Calculated properties

With r2SCAN, with independent particles, we obtain for TbAu2TlAs2 (space group P-3m1) an extinction coefficient k of the film at 365 nm of 2.21 and a Re(ñ) of the film at 365 nm of 2.60.
With r2SCAN, with independent particles, we obtain for Sr<sub>4</sub>V<sub>3</sub>O<sub>10</sub> (space group I4/mmm, tetragonal) an extinction coefficient k of the film at 365 nm of 0.81 and a Re(ñ) of the film at 365 nm of 2.45.